First-principles data

When GeSi3 in P3m1 (at 2 GPa) is calculated with DFT-r2SCAN (remark: doubtful: two programs disagree under PBEsol), the lattice thermal conductivity κL along c at room temperature is 62.16 W/(m K). Experiment gives Si0.75Ge0.25 (alloy, amorphous) a thermal conductivity of 0.76 W/(m K) (film, differential 3-omega).